Relaxed structures from a DFT study of these cases:
- a Si dangling bond (backed by three Si) with added OH near the interface of SiO2 on Si0.75Ge0.25(001) strained to Si
- a Si dangling bond (backed by three Si) near the interface of SiO2 on Si0.75Ge0.25(001) strained to Si

They can include metastable forms and reference structures, such as a clean host or a free molecule. Learned potentials proposed many of the starting structures, and made any amorphous part.

A periodic cell (Ge20H6O70Si113), relaxed in r2SCAN:
209
Lattice="10.8886 0 0 0 10.8886 0 0.5327 0.1803 30.2467" pbc="T T T"
O 2.826 8.201 0.147
O 8.343 2.709 0.242
Si 4.428 4.134 0.64
Si 1.671 7.102 0.589
Si 3.946 9.325 0.627
Si 1.285 1.279 0.716
Si 7.262 1.571 0.76
Si 9.456 3.78 0.833
Si 7.456 7.447 0.761
Si 9.184 9.137 0.799
Si 2.831 5.428 1.848
Si 8.319 5.538 1.93
Si 2.837 0.045 1.97
Si 0.127 8.208 1.98
Si 5.582 8.219 1.966
Si 5.698 2.779 2.053
Si 8.305 10.878 2.116
Si 0.058 2.616 2.183
Si 4.225 1.415 3.322
Si 1.513 4.084 3.316
Si 4.21 6.787 3.273
Si 7.019 4.165 3.389
Si 9.697 6.814 3.361
Si 1.492 9.563 3.354
Si 6.863 9.569 3.419
Si 9.627 1.3 3.537
Si 2.886 2.772 4.709
Ge 5.549 5.453 4.742
Si 2.882 8.182 4.669
Si 8.307 8.198 4.711
Ge 5.515 0.039 4.796
Si 8.32 2.776 4.789
Ge 0.141 5.423 4.753
Ge 0.137 10.829 4.846
Ge 1.538 6.843 6.131
Ge 6.955 6.85 6.146
Si 4.167 9.512 6.149
Ge 1.532 1.406 6.153
Ge 6.939 1.426 6.181
Si 4.202 4.088 6.156
Si 9.673 4.074 6.186
Si 9.62 9.486 6.194
Si 8.313 5.443 7.527
Si 2.876 5.456 7.539
Si 5.555 8.204 7.532
Si 11.011 8.163 7.537
Si 2.854 10.885 7.537
Si 8.301 10.897 7.547
Si 0.137 2.736 7.56
Si 5.556 2.769 7.556
Si 4.194 1.391 8.878
Si 9.647 1.38 8.919
Si 1.524 4.079 8.897
Si 6.958 4.095 8.905
Si 4.212 6.84 8.911
Si 9.66 6.802 8.889
Si 1.486 9.525 8.892
Si 6.926 9.546 8.899
Si 8.303 8.173 10.226
Si 2.89 2.749 10.276
Si 8.308 2.756 10.297
Ge 5.579 5.449 10.296
Ge 11.012 5.412 10.276
Si 2.858 8.209 10.279
Ge 5.532 10.919 10.275
Ge 11.002 10.869 10.301
Ge 1.54 1.381 11.685
Ge 6.898 1.425 11.708
Si 4.226 4.077 11.7
Si 9.664 4.072 11.71
Ge 1.521 6.801 11.679
Ge 6.983 6.842 11.702
Si 9.602 9.482 11.652
Si 4.173 9.576 11.689
Si 10.942 8.112 13.013
Si 5.563 8.245 13.005
Si 8.229 10.832 12.993
Si 11.046 2.726 13.056
Si 2.918 5.441 13.075
Si 8.341 5.44 13.102
Si 2.865 10.913 13.141
Si 5.543 2.791 13.169
Si 9.611 1.296 14.257
Si 1.425 9.439 14.321
Si 1.562 4.065 14.416
Si 4.275 6.894 14.38
Si 6.885 9.536 14.438
Si 6.983 4.143 14.511
Si 9.652 6.809 14.506
Si 4.19 1.427 14.568
Si 10.902 10.759 15.592
Si 8.38 2.659 15.709
Si 2.81 8.167 15.707
Ge 11.096 5.419 15.824
Si 8.277 8.227 15.814
Ge 5.777 5.748 15.852
Ge 5.584 10.925 15.916
Si 3.032 2.982 15.953
O 1.079 0.902 16.296
Si 10.081 3.626 16.989
Si 4.215 4.611 17.092
Si 1.82 6.583 17.128
Si 3.959 9.619 17.103
Si 9.425 9.766 17.105
Si 7.304 1.171 17.161
Si 0.816 2.014 17.446
O 2.323 2.632 17.453
Ge 6.944 7.19 17.512
O 3.034 5.615 17.658
O 8.375 10.915 17.66
H 3.028 10.544 17.808
H 9.648 3.994 18.349
O 5.023 3.99 18.363
O 1.111 7.226 18.445
O 10 8.979 18.429
O 6.81 2.023 18.463
Si 5.34 8.572 18.622
O 11.207 1.208 18.76
Si 6.325 3.42 19.122
O 7.552 4.489 19.167
O 9.598 6.43 19.202
Si 10.639 7.685 19.178
Si 8.016 6.042 19.395
O 5.934 9.867 19.465
O 4.761 7.54 19.772
Si 10.926 1.249 20.348
O 5.851 3.125 20.623
O 9.336 1.19 20.711
O 11.052 8.151 20.671
O 0.675 2.624 20.877
O 4.651 0.804 21.032
O 7.755 6.349 20.984
Si 5.642 10.422 20.965
O 0.711 10.795 20.975
O 3.261 2.988 21.245
Si 4.567 7.679 21.38
Si 4.718 2.361 21.478
O 1.587 4.986 21.621
Si 10.945 9.457 21.619
O 7.045 10.906 21.577
O 3.042 7.282 21.735
Si 8.601 0.271 21.838
Si 1.779 3.366 21.784
O 4.941 9.208 21.79
O 9.364 9.732 21.873
O 5.522 6.676 22.205
Si 7.023 6.124 22.419
Si 2.325 6.084 22.553
O 7.008 4.563 22.875
O 5.212 2.549 23.011
O 0.801 9.182 23.017
O 8.745 0.997 23.267
O 1.504 2.84 23.284
O 3.462 5.245 23.345
O 7.698 6.984 23.618
O 1.327 6.7 23.659
Si 6.216 3.518 23.841
H 1.973 3.229 24.03
Si 0.665 8.076 24.184
O 10.011 7.787 24.482
Si 8.096 1.214 24.722
O 7.211 2.571 24.692
O 5.356 4.396 24.896
Si 3.921 5.127 24.881
Si 8.588 7.234 24.946
O 7.198 10.795 25.12
O 2.77 4.189 25.544
O 4.017 6.594 25.538
O 1.361 8.615 25.521
O 9.327 1.423 25.75
O 8.764 5.826 25.743
O 7.959 8.367 25.938
O 5.438 8.836 25.925
Si 6.877 9.567 26.139
H 2.799 10.619 26.094
O 0.785 2.653 26.37
Si 4.538 7.671 26.633
Si 2.139 9.444 26.67
Si 2.035 3.564 26.84
Si 10.179 2.219 26.86
O 9.412 3.61 27.196
Si 8.976 5.173 27.211
O 3.257 8.421 27.285
O 3.1 2.629 27.61
O 6.918 10.216 27.631
O 5.238 4.191 27.668
O 5.395 6.836 27.726
O 1.589 4.8 27.772
O 1.083 9.94 27.796
O 5.374 1.481 27.987
O 7.582 5.266 27.996
O 10.147 6.043 27.963
O 10.355 1.181 28.101
Si 4.557 2.848 28.271
Si 6.026 5.47 28.326
Si 6.155 0.256 28.72
Si 0.573 5.54 28.783
H 8.265 7.977 28.811
Si 11.022 10.765 28.811
O 7.606 7.59 29.397
O 9.912 9.742 29.435
O 1.386 6.74 29.504
O 5.104 10.218 29.535
O 7.237 0.938 29.703
O 4.42 3.138 29.862
O 10.944 4.452 29.851
O 5.787 5.389 29.938
H 2.341 2.404 29.974
O 0.956 0.346 30.116

A periodic cell (Ge20H6O70Si113), relaxed in HSE06:
209
Lattice="10.8886 0 0 0 10.8886 0 0.5327 0.1803 30.2467" pbc="T T T"
O 2.826 8.189 0.169
O 8.331 2.707 0.268
Si 4.428 4.133 0.644
Si 1.672 7.09 0.603
Si 3.942 9.314 0.644
Si 1.282 1.265 0.723
Si 7.254 1.565 0.773
Si 7.463 7.441 0.789
Si 9.19 9.136 0.816
Si 9.447 3.773 0.853
Si 2.836 5.424 1.86
Si 2.825 0.028 1.983
Si 8.315 5.53 1.953
Si 0.127 8.196 1.991
Si 5.58 8.212 1.978
Si 5.688 2.77 2.059
Si 8.3 10.873 2.127
Si 0.056 2.605 2.187
Si 4.215 1.406 3.325
Si 1.513 4.074 3.317
Si 4.208 6.782 3.283
Si 7.009 4.154 3.396
Si 9.694 6.808 3.371
Si 1.487 9.549 3.366
Si 6.86 9.562 3.425
Si 9.623 1.294 3.543
Si 2.881 2.764 4.711
Ge 5.542 5.445 4.748
Si 2.88 8.173 4.675
Si 8.303 8.192 4.713
Ge 5.508 0.032 4.797
Si 8.315 2.77 4.79
Ge 0.14 5.412 4.754
Ge 0.13 10.82 4.85
Ge 1.533 6.833 6.133
Ge 6.95 6.843 6.148
Ge 1.526 1.399 6.154
Ge 6.933 1.418 6.18
Si 4.194 4.079 6.159
Si 9.668 4.066 6.185
Si 4.161 9.505 6.151
Si 9.612 9.478 6.196
Si 2.87 5.447 7.539
Si 8.309 5.434 7.523
Si 5.548 8.197 7.53
Si 11.004 8.155 7.533
Si 2.849 10.876 7.535
Si 8.294 10.889 7.545
Si 11.018 2.729 7.558
Si 5.549 2.762 7.553
Si 4.187 1.385 8.87
Si 9.638 1.374 8.912
Si 1.517 4.071 8.892
Si 6.952 4.087 8.897
Si 4.204 6.834 8.905
Si 9.652 6.795 8.881
Si 1.479 9.516 8.884
Si 6.919 9.538 8.893
Si 8.296 8.165 10.215
Si 2.883 2.741 10.265
Si 8.299 2.748 10.287
Ge 5.572 5.441 10.284
Ge 11.005 5.406 10.267
Si 2.849 8.203 10.27
Ge 5.526 10.913 10.267
Ge 10.994 10.861 10.289
Si 9.594 9.475 11.639
Ge 1.533 1.372 11.672
Ge 6.891 1.419 11.702
Si 4.218 4.069 11.686
Si 9.653 4.066 11.696
Ge 1.513 6.796 11.672
Ge 6.974 6.836 11.69
Si 4.161 9.57 11.675
Si 11.035 2.72 13.034
Si 10.932 8.11 13.002
Si 5.549 8.239 12.987
Si 8.223 10.82 12.98
Si 2.913 5.432 13.059
Si 8.331 5.432 13.085
Si 2.856 10.904 13.127
Si 5.53 2.785 13.155
Si 9.607 1.289 14.235
Si 1.417 9.436 14.309
Si 1.551 4.056 14.39
Si 4.264 6.888 14.361
Si 6.871 9.527 14.417
Si 6.971 4.138 14.489
Si 9.637 6.805 14.485
Si 4.176 1.42 14.551
Si 10.889 10.754 15.575
Si 8.369 2.65 15.674
Si 2.803 8.158 15.688
Ge 11.086 5.413 15.788
Ge 5.767 5.745 15.832
Si 8.252 8.213 15.792
Si 3.011 2.974 15.93
Ge 5.572 10.915 15.893
O 1.054 0.88 16.31
Si 10.066 3.623 16.949
Si 7.295 1.167 17.13
Si 4.199 4.602 17.064
Si 1.807 6.572 17.101
Si 3.953 9.608 17.086
Si 9.402 9.754 17.069
Si 0.796 2.016 17.433
O 2.302 2.63 17.424
Ge 6.928 7.179 17.502
O 3.019 5.605 17.627
O 8.362 10.908 17.623
H 3.02 10.534 17.783
O 5.017 3.983 18.327
H 9.621 4.006 18.3
O 6.803 2.027 18.425
O 1.088 7.211 18.411
O 9.983 8.96 18.381
Si 5.327 8.567 18.616
O 11.186 1.253 18.767
Si 6.311 3.413 19.094
Si 10.625 7.68 19.146
O 7.537 4.482 19.152
O 9.583 6.428 19.192
Si 8.006 6.03 19.387
O 5.914 9.863 19.454
O 4.753 7.542 19.769
Si 10.912 1.267 20.353
O 5.824 3.113 20.588
O 11.047 8.168 20.627
O 9.325 1.205 20.723
O 0.66 2.631 20.901
O 4.638 0.798 21.019
O 7.751 6.327 20.975
Si 5.63 10.419 20.952
O 0.695 10.805 20.956
O 3.247 2.98 21.248
Si 4.569 7.68 21.377
Si 4.705 2.354 21.459
O 1.586 4.983 21.644
Si 10.931 9.462 21.586
O 7.035 10.903 21.555
O 3.049 7.273 21.736
Si 8.588 0.264 21.828
Si 1.773 3.365 21.8
O 4.932 9.21 21.782
O 9.35 9.727 21.833
O 5.536 6.694 22.204
Si 7.027 6.122 22.415
Si 2.326 6.089 22.563
O 6.988 4.565 22.875
O 5.213 2.54 22.985
O 0.778 9.182 22.985
O 8.729 0.955 23.271
O 1.508 2.835 23.298
O 3.457 5.254 23.361
O 7.725 6.968 23.608
O 1.328 6.721 23.656
Si 6.203 3.506 23.828
H 1.962 3.234 24.044
Si 0.663 8.098 24.17
O 10.018 7.801 24.497
Si 8.086 1.205 24.721
O 7.205 2.559 24.667
O 5.333 4.357 24.893
Si 3.915 5.115 24.892
Si 8.596 7.238 24.944
O 7.183 10.801 25.145
O 1.373 8.665 25.484
O 2.752 4.195 25.555
O 4.038 6.574 25.553
O 9.32 1.431 25.736
O 8.777 5.839 25.751
O 7.948 8.371 25.921
O 5.431 8.828 25.949
H 2.819 10.633 26.136
Si 6.868 9.565 26.151
O 0.782 2.645 26.384
Si 4.534 7.658 26.648
Si 2.138 9.449 26.669
Si 10.171 2.213 26.855
Si 2.03 3.557 26.851
O 9.409 3.606 27.189
Si 8.98 5.17 27.211
O 3.238 8.402 27.274
O 3.105 2.629 27.61
O 6.904 10.209 27.645
O 5.249 4.18 27.677
O 5.383 6.827 27.747
O 1.583 4.779 27.797
O 1.068 9.926 27.79
O 5.366 1.475 28.013
O 7.581 5.267 27.985
O 10.151 6.027 27.971
O 10.338 1.16 28.084
Si 4.556 2.846 28.281
Si 6.029 5.463 28.333
Si 6.149 0.25 28.737
Si 0.57 5.526 28.801
Si 11.015 10.757 28.806
H 8.28 7.988 28.851
O 7.635 7.567 29.425
O 1.388 6.718 29.525
O 9.917 9.737 29.453
O 5.105 10.215 29.561
O 7.23 0.932 29.718
O 4.405 3.151 29.865
O 10.929 4.452 29.873
O 5.798 5.374 29.944
H 2.37 2.391 30.002
O 0.956 0.354 30.097
